harmonic transition-state theory on r2SCAN+rVV10//rev-vdW-DF2 predicts that the reaction MoBr2* → MoBr* + Br* on Mo(110) precovered with 23.2 B per nm² (1.12 nm² cell) (remark: the same calculation in rev-vdW-DF2 missed its lab check on clean surfaces' barriers; no saddle, as the path falls straight to the products) has a log10 of the forward rate constant in s⁻¹ (200 °C) of 12.3, a log10 of the forward rate constant in s⁻¹ (300 °C) of 12.3, a log10 of the forward rate constant in s⁻¹ (400 °C) of 12.3 and a log10 of the backward rate constant in s⁻¹ (300 °C, per site at unit coverages) of 8.4.
harmonic transition-state theory on RPBE//rev-vdW-DF2 gives TiBr$_{2}$(ads) → TiBr(ads) + Br(ads) on Al-terminated γ-TiAl(110) (remark: may include the slab's own magnetism) a log10 of the forward rate constant in s⁻¹ (200 °C) of 4.2, a log10 of the forward rate constant in s⁻¹ (300 °C) of 5.6 and a log10 of the forward rate constant in s⁻¹ (400 °C) of 6.6.
harmonic transition-state theory on rev-vdW-DF2 predicts that the reaction Ta(N(CH3)2)(NH)* → Ta(HN(CH3)2)N* on N-terminated ε-TaN(10-11) (remark: this method missed its lab check on barriers) has a log10 of the forward rate constant in s⁻¹ (200 °C) of -2.6, a log10 of the forward rate constant in s⁻¹ (300 °C) of 0.3, a log10 of the forward rate constant in s⁻¹ (400 °C) of 2.4 and a log10 of the backward rate constant in s⁻¹ (300 °C) of 3.9.
harmonic transition-state theory on r2SCAN+rVV10//rev-vdW-DF2 gives the reaction Al(CH3CH(CH2)CH3)2(CH3)* → Al(CH3CH(CH2)CH3)(CH3)* + CH3CH(CH2)CH3* on Al-terminated Al3Ti(110) (remark: the same calculation in rev-vdW-DF2 missed its lab check on barriers) a log10 of the forward rate constant in s⁻¹ (200 °C) of 9.5, a log10 of the forward rate constant in s⁻¹ (300 °C) of 10.0, a log10 of the forward rate constant in s⁻¹ (400 °C) of 10.3, a log10 of the backward rate constant in s⁻¹ (300 °C, per site at unit coverages) of 6.4 and a log10 of the reaction probability per collision from the gas (300 °C) of -0.4.
harmonic transition-state theory on r2SCAN+rVV10//rev-vdW-DF2 predicts that CH$_{3}$C(C)NC(CH$_{3}$)NC(CH$_{2}$)CH$_{2}$* dissociation into CH$_{3}$C(N)NC(CH$_{2}$)CH$_{2}$* and CH$_{3}$CC* on Cu(111) (remark: the same calculation in rev-vdW-DF2 missed its lab check on barriers) has a log10 of the forward rate constant in s⁻¹ (200 °C) of 4.0, a log10 of the forward rate constant in s⁻¹ (300 °C) of 5.6, a log10 of the forward rate constant in s⁻¹ (400 °C) of 6.8 and a log10 of the backward rate constant in s⁻¹ (300 °C, per site at unit coverages) of 4.3.
harmonic transition-state theory on RPBE//rev-vdW-DF2 gives dissociation of adsorbed SiCl$_{2}$I$_{2}$ into adsorbed SiCl$_{2}$I and an adsorbed I atom on Ni-terminated δ-Ni$_{2}$Si(100) (axes b < a < c) (remark: the barrier may be too low, as DFT didn't follow the whole path) a log10 of the forward rate constant in s⁻¹ (200 °C) of 9.0, a log10 of the forward rate constant in s⁻¹ (300 °C) of 9.7, a log10 of the forward rate constant in s⁻¹ (400 °C) of 10.2 and a log10 of the reaction probability per collision from the gas (300 °C) of -3.8.
harmonic transition-state theory on r2SCAN+rVV10//rev-vdW-DF2 gives AlCl2I* → AlClI* + Cl* on Al/Ni-terminated NiAl(110) (remark: the same calculation in rev-vdW-DF2 missed its lab check on barriers; a pose with a barely broken bond is lower) a log10 of the forward rate constant in s⁻¹ (200 °C) of 7.5, a log10 of the forward rate constant in s⁻¹ (300 °C) of 8.4 and a log10 of the forward rate constant in s⁻¹ (400 °C) of 9.1.
harmonic transition-state theory on optB88-vdW//rev-vdW-DF2 predicts that the reaction Mo((CH3)3CN)2(N(CH3)2)2(NH2)* + H* → Mo((CH3)3CN)2(N(CH3)2)(NH2)* + HN(CH3)2* on Mo/N-terminated β-Mo2N(001) (remark: the same calculation in rev-vdW-DF2 missed its lab check on barriers) has a log10 of the forward rate constant in s⁻¹ (200 °C, per site at unit coverages) of 0.3, a log10 of the forward rate constant in s⁻¹ (300 °C, per site at unit coverages) of 2.6, a log10 of the forward rate constant in s⁻¹ (400 °C, per site at unit coverages) of 4.3 and a log10 of the backward rate constant in s⁻¹ (300 °C, per site at unit coverages) of -13.1.
harmonic transition-state theory on rev-vdW-DF2 gives the reaction NH3* + F* → NH2* + HF* on Rh(211) (remark: this method missed its lab check on barriers; a lower minimum lies just before the saddle) a log10 of the forward rate constant in s⁻¹ (200 °C, per site at unit coverages) of 5.3, a log10 of the forward rate constant in s⁻¹ (300 °C, per site at unit coverages) of 6.4 and a log10 of the forward rate constant in s⁻¹ (400 °C, per site at unit coverages) of 7.2.
harmonic transition-state theory on optB88-vdW//rev-vdW-DF2 predicts that CH$_{2}$C(O)CHC(CH)O* + O* -> CH$_{2}$C(O)CHC(C)O* + OH* on Ru (10$\bar{1}$1) (remark: the same calculation in rev-vdW-DF2 missed its lab check on barriers) has a log10 of the forward rate constant in s⁻¹ (200 °C, per site at unit coverages) of -1.6, a log10 of the forward rate constant in s⁻¹ (300 °C, per site at unit coverages) of 0.9, a log10 of the forward rate constant in s⁻¹ (400 °C, per site at unit coverages) of 2.8 and a log10 of the backward rate constant in s⁻¹ (300 °C, per site at unit coverages) of 2.7.
harmonic transition-state theory on RPBE//rev-vdW-DF2 predicts that detachment of the C(CH$_{2}$)CHCHCHCH ring from Ir(cyclo[C(CH$_{2}$)CHCHCHCH])* on Ir(211), with both the ring and Ir remaining adsorbed has a log10 of the forward rate constant in s⁻¹ (200 °C) of 0.8, a log10 of the forward rate constant in s⁻¹ (300 °C) of 3.0, a log10 of the forward rate constant in s⁻¹ (400 °C) of 4.5 and a log10 of the backward rate constant in s⁻¹ (300 °C, per site at unit coverages) of 6.8.
harmonic transition-state theory on RPBE//rev-vdW-DF2 gives the reaction MoCl2* + H* → MoCl* + HCl* on Mo/Si-terminated tetragonal MoSi2(110) a log10 of the forward rate constant in s⁻¹ (200 °C, per site at unit coverages) of -2.7, a log10 of the forward rate constant in s⁻¹ (300 °C, per site at unit coverages) of 0.1, a log10 of the forward rate constant in s⁻¹ (400 °C, per site at unit coverages) of 2.1 and a log10 of the backward rate constant in s⁻¹ (300 °C, per site at unit coverages) of 12.5.
harmonic transition-state theory on optB88-vdW//rev-vdW-DF2 gives the elementary step H$_{2}$O(ads) + I(ads) → HI(ads) + OH(ads) on the Al-terminated (110) surface of Al$_{3}$Ta (remark: the same calculation in rev-vdW-DF2 missed its lab check on barriers; a lower minimum lies just before the saddle) a log10 of the forward rate constant in s⁻¹ (200 °C, per site at unit coverages) of 7.3, a log10 of the forward rate constant in s⁻¹ (300 °C, per site at unit coverages) of 8.0 and a log10 of the forward rate constant in s⁻¹ (400 °C, per site at unit coverages) of 8.5.
harmonic transition-state theory on optB88-vdW//rev-vdW-DF2 gives the reaction WF* + H* → W* + HF* on Si-terminated tetragonal WSi2(112) (remark: the same calculation in rev-vdW-DF2 missed its lab check on barriers; a much lower path may exist) a log10 of the forward rate constant in s⁻¹ (200 °C, per site at unit coverages) of -20.6, a log10 of the forward rate constant in s⁻¹ (300 °C, per site at unit coverages) of -14.8, a log10 of the forward rate constant in s⁻¹ (400 °C, per site at unit coverages) of -10.6 and a log10 of the backward rate constant in s⁻¹ (300 °C, per site at unit coverages) of 7.4.
harmonic transition-state theory on r2SCAN+rVV10//rev-vdW-DF2 predicts that CH$_{3}$CH(CH)NC(CH$_{3}$)NCH(CH)CH$_{3}$* + O* -> CH$_{3}$CH(C)NC(CH$_{3}$)NCH(CH)CH$_{3}$* + OH* on Co (0001) (remark: the same calculation in rev-vdW-DF2 missed its lab check on barriers; its magnetic state may differ from rev-vdW-DF2's) has a log10 of the forward rate constant in s⁻¹ (200 °C, per site at unit coverages) of -2.9, a log10 of the forward rate constant in s⁻¹ (300 °C, per site at unit coverages) of 0.0, a log10 of the forward rate constant in s⁻¹ (400 °C, per site at unit coverages) of 2.0 and a log10 of the backward rate constant in s⁻¹ (300 °C, per site at unit coverages) of 5.1.
harmonic transition-state theory on rev-vdW-DF2 predicts that the reaction CoCp(CO)* → Co(Cp)* + CO* on Co/Si-terminated CoSi2(110) (remark: this method missed its lab check on barriers) has a log10 of the forward rate constant in s⁻¹ (200 °C) of 6.3, a log10 of the forward rate constant in s⁻¹ (300 °C) of 7.4, a log10 of the forward rate constant in s⁻¹ (400 °C) of 8.2 and a log10 of the backward rate constant in s⁻¹ (300 °C, per site at unit coverages) of 3.1.
harmonic transition-state theory on r2SCAN+rVV10//rev-vdW-DF2 predicts that CH$_{3}$CH(CH$_{3}$)NCH* → CH$_{3}$CH(CH$_{3}$)NC* + H* on Ni(111) (remark: the same calculation in rev-vdW-DF2 missed its lab check on barriers) has a log10 of the forward rate constant in s⁻¹ (200 °C) of 6.8, a log10 of the forward rate constant in s⁻¹ (300 °C) of 8.1, a log10 of the forward rate constant in s⁻¹ (400 °C) of 8.9 and a log10 of the backward rate constant in s⁻¹ (300 °C, per site at unit coverages) of 5.9.
harmonic transition-state theory on RPBE//rev-vdW-DF2 gives cyclo[CH$_{2}$CH$_{2}$CH$_{2}$CH$_{2}$CH$_{2}$]* → cyclo[CH$_{2}$CH$_{2}$CH$_{2}$CH$_{2}$CH]* + H* on the Si-terminated (110) surface of Mo$_{3}$Si (remark: the barrier may be too low, as DFT didn't follow the whole path; the reactant is unbound in this method, so this means little) a log10 of the forward rate constant in s⁻¹ (200 °C) of -1.2, a log10 of the forward rate constant in s⁻¹ (300 °C) of 1.0 and a log10 of the forward rate constant in s⁻¹ (400 °C) of 2.5.
harmonic transition-state theory on r2SCAN+rVV10//rev-vdW-DF2 predicts that scission of SiH$_{3}$F* into SiH$_{2}$F* and H* on the (011) face of PtSi terminated by Si (axes b < a < c) (remark: the same calculation in rev-vdW-DF2 missed its lab check on barriers) has a log10 of the forward rate constant in s⁻¹ (200 °C) of 9.0, a log10 of the forward rate constant in s⁻¹ (300 °C) of 9.5, a log10 of the forward rate constant in s⁻¹ (400 °C) of 9.8, a log10 of the backward rate constant in s⁻¹ (300 °C, per site at unit coverages) of -3.1 and a log10 of the reaction probability per collision from the gas (300 °C) of -3.0.
harmonic transition-state theory on RPBE//rev-vdW-DF2 predicts that the TiSi(210) surface reaction SiH$_{3}$I* → SiH$_{2}$I* + H* (Si-terminated slab, cell edges b < c < a) (remark: it probably has a faster way to split) has a log10 of the forward rate constant in s⁻¹ (200 °C) of 11.8, a log10 of the forward rate constant in s⁻¹ (300 °C) of 12.1, a log10 of the forward rate constant in s⁻¹ (400 °C) of 12.3, a log10 of the backward rate constant in s⁻¹ (300 °C, per site at unit coverages) of 12.1 and a log10 of the reaction probability per collision from the gas (300 °C) of 0.0.
harmonic transition-state theory on optB88-vdW//rev-vdW-DF2 predicts that the conversion of TiBr$_{2}$* + H* to TiBr* + HBr* on the Si termination of C49-TiSi$_{2}$(021) (cell axes a < c < b) (remark: the same calculation in rev-vdW-DF2 missed its lab check on barriers) has a log10 of the forward rate constant in s⁻¹ (200 °C, per site at unit coverages) of -2.9, a log10 of the forward rate constant in s⁻¹ (300 °C, per site at unit coverages) of -0.1, a log10 of the forward rate constant in s⁻¹ (400 °C, per site at unit coverages) of 1.9 and a log10 of the backward rate constant in s⁻¹ (300 °C, per site at unit coverages) of 11.3.
harmonic transition-state theory on optB88-vdW//rev-vdW-DF2 gives the elementary step NbF$_{2}$(ads) + H(ads) → NbF(ads) + HF(ads) on the Si-terminated (10$\bar{1}$2) surface of NbSi$_{2}$ (remark: the same calculation in rev-vdW-DF2 missed its lab check on barriers; the surface itself rearranges; the saddle is only one stage's, and another may be higher; DFT didn't follow the whole path; the saddle is mainly another motion than the bond's breaking) a log10 of the forward rate constant in s⁻¹ (200 °C, per site at unit coverages) of -3.2, a log10 of the forward rate constant in s⁻¹ (300 °C, per site at unit coverages) of -0.2 and a log10 of the forward rate constant in s⁻¹ (400 °C, per site at unit coverages) of 1.8.
harmonic transition-state theory on optB88-vdW//rev-vdW-DF2 predicts that the reaction SiCl2N(C(CH3)(NCH3))(CH3)* → SiClN(C(CH3)(NCH3))(CH3)* + Cl* on Si-terminated IrSi(011) (axes b < a < c) (remark: the same calculation in rev-vdW-DF2 missed its lab check on barriers) has a log10 of the forward rate constant in s⁻¹ (200 °C) of 11.5, a log10 of the forward rate constant in s⁻¹ (300 °C) of 11.6, a log10 of the forward rate constant in s⁻¹ (400 °C) of 11.7 and a log10 of the backward rate constant in s⁻¹ (300 °C, per site at unit coverages) of 5.6.
harmonic transition-state theory on RPBE//rev-vdW-DF2 predicts that the reaction Al(CH3CH(CH2)CH3)F2* → AlF2* + CH3CH(CH2)CH3* on Al/Rh-terminated RhAl(110) has a log10 of the forward rate constant in s⁻¹ (200 °C) of 5.9, a log10 of the forward rate constant in s⁻¹ (300 °C) of 7.1, a log10 of the forward rate constant in s⁻¹ (400 °C) of 8.0, a log10 of the backward rate constant in s⁻¹ (300 °C, per site at unit coverages) of 8.1 and a log10 of the reaction probability per collision from the gas (300 °C) of -3.0.